Simulation summary

gaseous Se(SiMe3)2, name: bis(trimethylsilyl)selenium; CCSD(T)//ωB97X-D3(BJ) (remark: not checked against measurements); vertical ionization energy 8.37 eV; adiabatic ionization energy 7.97 eV
gaseous MoMe6, name: hexamethylmolybdenum; PBE0-D3(BJ)//ωB97X-D3(BJ) (remark: not checked against measurements); vertical ionization energy 8.44 eV; adiabatic ionization energy (the cation is in loosely held pieces) 5.28 eV; vertical electron affinity 1.06 eV; adiabatic electron affinity 1.82 eV; anion vertical detachment energy 2.11 eV